Formula & Symmetry & Case & experimental value & Theory & Remark & Result \\
\hline
bare Mo(110) & - & HfCl4 adsorbed on a full inhibitor layer of butylphosphonic acid (bound by BuPO3H2 → PC4H10O3* + ½ H2; 5.9 per nm²), 1.54 nm² cell & - & transition-state theory on optB88-vdW//r²SCAN+rVV10 & not checked against measurements; with estimated vibrations & common logarithm of k_des in s⁻¹ for the molecularly adsorbed species leaving intact at 150 °C 12.1; common logarithm of k_des in s⁻¹ for the molecularly adsorbed species leaving intact at 250 °C 13.0 \\
ZrO2:La,Ge (antipolar Pbca, La = 6.25% of cations, Ge = 3.12% of cations, compensating V_O = 1.56% of O sites) & - & unstressed, disorder represented by a single Zr29La2GeO63 quasirandom cell & - & HSE06 on r²SCAN+rVV10 geometries & not checked against measurements & ΔE_HOMO relative to the polar Pca2_1 phase, aligned at the anions -0.07 eV; conduction-band offset relative to the polar Pca21 phase (anion-aligned) -0.23 eV \\
amorphous indium gallium zinc oxide with an atomic ratio of In:Ga:Zn = 1:1:2 & - & In atom (neighbours O at 2.06, 2.13, 2.16, 2.32 and 2.34 Å; nearest metal Zn at 2.98 Å; 2.13 Å from the defect) at an O vacancy (charge +1; the missing O was bonded to 2 In, 1 Ga and 1 Zn; nearest metals Ga at 1.9 Å, In at 2.1 Å, Zn at 2.5 Å, In at 2.7 Å and Ga at 3.0 Å) & - & r2SCAN meta-GGA & a learned potential made the glass; this form is never the stable one in HSE06 & s-orbital spin population in the atom's PAW sphere 0.027 electrons; α minus β p-electron population in the atom's PAW sphere 0.022 electrons; d-orbital spin population in the atom's PAW sphere 0.007 electrons \\
corundum-type Ga2O3 & - & Cr_{i} defect & - & HSE06 hybrid DFT & a lower state may be missing; this method missed its lab check on levels & ZPL energy for hole capture by the +2 charge state 3.83 eV; reorganisation energy λ for hole capture by a centre of charge +2 1.47 eV; avg. phonon energy (h⁺ capture at q = +2) 65 meV; lower limit on the Huang–Rhys factor for hole capture by a center of charge +2 22.6; classical activation energy for non-radiative capture of a hole by the defect with charge +2 0.95 eV; luminescence band maximum for radiative capture of a hole by the defect with charge +2 2.37 eV \\
Nb(110) with 4.9 Cl/nm² on the terrace & - & etch step *NbOCl + *Cl → NbOCl2(g) (the Nb is an adatom, and takes Cl from the terrace), 1.23 nm² slab cell & - & r²SCAN+rVV10 & the saddle may be that of another motion & ZPE correction to Ea -0.02 eV \\
ferroelectric LiTaO3 & - & Ru_{Ta} defect & - & r²SCAN with HSE06 band edges & a further charge may be stable & highest stable charge state 3 e; lowest stable charge state -3 e \\
clean (110) facet of W & - & reaction Mo(CO)6 → Mo(CO)5* + CO* at a full inhibitor layer of pyridine (bound by pyridine → C5H4N* + ½ H2; 4.7 per nm²), less one molecule per cell,, 1.48 nm² periodic slab, gas held at 10 Pa & - & transition-state theory on rev-vdW-DF2//r²SCAN+rVV10 & not checked against measurements; from a constrained structure, not a true saddle; other bonds change too; the inhibitors move aside, over an unknown barrier; the top may be a constrained point on the way into the layer; with estimated vibrations & Arrhenius Ea of the reaction from the adsorbed state at 250 °C 0.57 eV; log10(k/s⁻¹) from the adsorbed state at 250 °C 4.5; log10 of the rate constant of the reverse reaction in s⁻¹ at 250 °C -4.1; log10 of the reactive sticking coefficient at 250 °C -6.1 \\
imidazole adsorbed on amorphous Al2O3 with 7.2 OH per nm² & - & coverage 0.90 per nm², intact & - & HSE06-D3//r²SCAN+rVV10 & not checked against measurements; one small patch, and a learned potential made the glass; the surface is metastable, as it has a lower form & adsorption energy, negative when adsorption is favourable -1.52 eV \\
gas-phase dissociative ionization e⁻ + TiF3(NMe2) → TiF2(NMe2)⁺ + F + 2 e⁻ & - & - & - & B2GP-PLYP-D3(BJ)//ωB97X-D3(BJ) & not checked against measurements & thermodynamic energy threshold E_thr at 0 K 13.22 eV \\
BaIn2 & No. 74 & r2SCAN-relaxed structure, a < b < c & - & r2SCAN meta-GGA & - & ballistic conductance per unit area across the (111) plane 0.134 ×10¹⁵ S/m² \\
orthorhombic (Pca2_1) Hf0.5Zr0.5O2(001) ferroelectric capacitor with W(110) electrodes at zero bias & - & 8 cation monolayers of ordered alloy, misfit taken up by straining the bcc W, abrupt interfaces, no domain walls, 1/6 ML of O added at the top interface (ML = one per outermost cation), upward polarization referred to cubic fluorite & - & PBEsol on r²SCAN+rVV10 geometries & not checked against measurements; includes any change in the interface's reconstruction & O insertion energy at the stoichiometric interface (μO from O2 at 0 K, no correction applied) -4.16 eV per O added \\
SiO2 & No. 152 & α-quartz phase, under uniaxial compressive stress along [10-10] & - & RPBE & - & true compressive stress at 12% compression 10.9 GPa; true compressive stress at 14% compression 13.2 GPa; true compressive stress at 16% compression 15.6 GPa; true compressive stress at 18% compression 18.0 GPa; true compressive stress at 20% compression 20.5 GPa; true compressive stress at 22% compression 22.5 GPa \\
Ti5Si3 & No. 193 & (0001) surface plane, outer planes as cut: Ti3Si3/Ti2/Ti3Si3/Ti2 at depths of 0.0/1.3/2.6/3.8 Å & Ti5Si3 (P63/mcm): work function = 3.71 eV & r²SCAN+rVV10//rev-vdW-DF2 & not checked against measurements & electron work function 4.43 eV \\
HfN & No. 225 & migration of the Ta interstitial & - & r2SCAN meta-GGA & - & Bader charge of Ta in the lowest-energy configuration 0.66 e; μ(Ta) in the lowest-energy state 0.0 μ_B; relaxation volume in the lowest-energy state 29.2 Å³; nearest tantalum-nitrogen separation in the lowest-energy state 2.04 angstrom; nearest tantalum-hafnium separation in the lowest-energy state 2.30 angstrom \\
Cl at the Σ13 (510)[001] STGB in fcc Cu & - & one impurity atom per 0.98 nm² & - & r2SCAN meta-GGA & this method missed its lab check & E_seg at the most favorable segregation site, relative to a substitutional site in bulk Cu (negative if bound) -1.40 eV \\
Rh2Si & No. 62 & Rh_{i} defect, rhodium split-interstitial pair centered on an rhodium lattice site, approx. ⟨010⟩-oriented & - & r²SCAN + dilute-defect thermodynamics & not checked against measurements & effective formation energy at 300 °C in the stoichiometric crystal 4.18 eV; effective formation energy at 300 °C with 0.2 at.% excess Rh 3.71 eV; effective formation energy at 300 °C with 0.2 at.% excess Si 5.09 eV \\
cubic In2O3 & - & vacancy-mediated Ca diffusion on the In sublattice, path: the lowest for long-range travel, charge -4 & - & DFT (PBEsol) & the pair may not be bound; a rival form or path lies close; not checked against measurements & lowest eigenvalue of the saddle-point elastic dipole tensor relative to the orientation-averaged ground state (positive for lattice expansion) -7.6 eV; ΔP2 (ΔP1 ≤ ΔP2 ≤ ΔP3), principal values of the saddle-point elastic dipole minus the orientation-averaged ground-state dipole, positive = expansive 1.5 eV; max. principal value of the migration dipole tensor, transition state minus orientational average of the ground state (> 0 for expansion) 4.2 eV \\
Ag atom at the [1-210]-axis symmetric tilt grain boundary on the (10-11) plane of hcp Ru & - & one Ru atom replaced by solute per 0.66 nm² of GB, 1.9 Å from the boundary plane & - & r2SCAN meta-GGA & this method missed its lab check & impurity segregation energy with respect to the substitutional position in bulk Ru (negative = attractive) -0.24 eV \\
H/Ge(100)-(2×1) with H-Ge-Ge-H dimers & - & etch step (*Ge)GeF3 + HCl(g) → *GeH + GeClF3(g) (HCl breaking the last Ge-Ge back bond; once the site has reacted with 2 HF), A_cell = 1.28 nm² & - & HSE06-D3(BJ)//r²SCAN+rVV10 with a ωB97M-V cluster correction & not checked against measurements; may include the relief of strain in an etched pit; other bonds change too & reaction energy from separated reactants to separated products 1.43 eV; reaction energy from separated reactants to adsorbed products 1.01 eV \\
amorphous indium gallium zinc oxide with an atomic ratio of In:Ga:Zn = 3:1:2 & - & O atom (bonded to 2 In and 1 Ga; 3.53 Å from the defect) at an O vacancy holding two H (charge +2; as one H on metal and a hydroxyl; the missing O was bonded to 4 In; nearest metals In at 2.0 Å, In at 2.2 Å, In at 2.3 Å, In at 2.5 Å and Ga at 3.5 Å) & - & LAK on r²SCAN geometries & such values missed their lab check; a learned potential made the glass; includes a lasting rearrangement of the glass & C_Q(¹⁷O) 4.76 MHz \\
3C-SiC & F-43m & vacancy of C next to a vacancy of C, in its lowest form at each charge & - & DD-r²SCAN & not checked against measurements & V_rel (q = 0) -1.9 Å³; minimum dE_f/dε over defect orientations for biaxial tensile strain in the (001) plane, charge state 0 -38 meV/%; (dE_f/dε_∥)_max over orientations, (001) biaxial strain, tension positive, q = 0 76 meV/%; minimum ∂E_form/∂ε over orientations, uniaxial tension along [110] with lateral relaxation, charge state 0 -93 meV/%; rate of change of the formation energy with uniaxial-stress tensile strain along [110], q = 0, highest value over orientations 174 meV/% \\
MoO2(OH)-OMoO2OH + HF2⁻ + NH4⁺ reaction (aqueous, Mo-O cleavage, MoO3 cluster model) & - & microsolvated by 3 additional H2O, c(preassociated etchant) = 1 mol/L, entering ligand first adds to the metal center & - & r²SCAN-D4/SMD//B3LYP-D4 & this method missed its lab check; the change with temperature is unreliable; the metal has fewer neighbors than in many solids, so may react far more easily than its film; the metal may hold too few waters; ωB97M-V's barriers on metals are below measured ones; forms with a further bridge, which can be much lower, were left out & log10 of the Eyring rate constant per bond (s⁻¹) at 80 °C and 1 M preassociated etchant 9.9 \\
monoclinic HfO2 & - & F_{O}–V_{O} center, O sites with 4 Hf ligands, mean bond length 2.20 Å, and 3 Hf ligands, mean bond length 2.08 Å, net spin moment 1 μB when the charge is +2 and 0 μB when it is +1, metastable geometry at charge +2 & - & r2SCAN meta-GGA & the pair isn't bound at some charges; the host also self-traps holes; such values missed their lab check & PL FWHM (0 K, hole capture, initial charge +1) 0.47 eV \\
bare TiN(100) & - & ordered monolayer of the alkyne C14H26 (R-C≡CH → RCC* + ½ H2, R = dodecyl), 3.2 molecules per nm², 2 per cell & - & rev-vdW-DF2 & this kind of calculation missed its lab check & monolayer thickness d between the uppermost atoms of the uncoated substrate and of the molecules, neglecting H 10.8 angstrom \\
gas-phase dissociation ZrCl4(NHMe2)⁺ (in loosely held pieces) → ZrCl4⁺ + HNMe2 & - & - & - & ωB97M-V//ωB97X-D3(BJ) & not checked against measurements & dissociation energy D_0 3.49 eV \\
gas-phase dissociative electron attachment e⁻ + GeMeF2 → GeMeF⁻ + F & - & - & - & r²SCAN-D4//ωB97X-D3(BJ) & not checked against measurements & thermodynamic energy threshold E_thr at 0 K 3.29 eV \\
Ge-H bond scission by HF in GeH2(GeH3)-H (a Ge model cluster) in water & - & reactants plus 3 explicit H2O, etchant conc. 1 M, direct non-adduct route & - & LC-ωPBE-D3(BJ)/SMD//B3LYP-D4 & this method missed its lab check & free energy of the pre-reaction complex with respect to the isolated reactants at 25 °C 28.2 kJ/mol; ΔG‡ vs. separated reactants (Ge–F formation, Ge–H cleavage, 4 H transfers, 25 °C) 147.2 kJ/mol; Gibbs free energy of the product complex relative to the separated reactants at 25 °C 20.6 kJ/mol \\
tetragonal (P42/nmc) ZrO2 with Ca on 3.12% of the cation sites and compensating vacancies on 1.56% of the O sites & - & clamped to the polar phase's (111) plane at +2% biaxial strain, in its own lowest orientation, one quasi-random Zr31CaO63 cell & - & HSE06 on r²SCAN+rVV10 geometries & not checked against measurements; the tetragonal cell is distorted, and is tetragonal only on average & highest occupied state relative to that of the polar Pca2_1 film (anion alignment) -0.08 eV; lowest unoccupied level relative to that of the polar Pca21 film, aligned at the anions 0.35 eV \\
HCHO adsorbed on Mo/N-terminated β-Mo2N(001) & - & - & - & detailed balance with unit sticking on rev-vdW-DF2 & this method missed its lab check on binding energies & log₁₀ of the desorption rate coefficient in s⁻¹ at 200 °C -6.8; log₁₀ of the desorption rate coefficient in s⁻¹ at 300 °C -2.6; log₁₀ of the desorption rate coefficient in s⁻¹ at 400 °C 0.3 \\
a C dangling bond (backed by three C, a C on a Si site of the top layer) near the interface of SiO2 on the polar faces of 4H-SiC (model 4) & - & 0.9 Å into the 4H-SiC from interface 1, the Si face, (0001), of 4H-SiC against SiO2, total charge 0, reaction: C-H + HF → C-F + H2 & - & HISS & one path at one site in one model; an end point may not be fully relaxed; not checked against measurements & reaction energy 1.10 eV \\
gas-phase ion-pair formation e⁻ + SnEt3 → SnEt2⁻ + C2H5⁺ + e⁻ & - & - & - & CCSD(T)//ωB97X-D3(BJ) & not checked against measurements & thermodynamic energy threshold E_thr at 0 K 8.78 eV \\
SiH2Cl2* → SiHCl2* + H* on the Si-terminated NbSi2(10-12) surface & - & - & - & rev-vdW-DF2 & not checked against measurements & reaction energy for separately adsorbed reactants and products -0.41 eV \\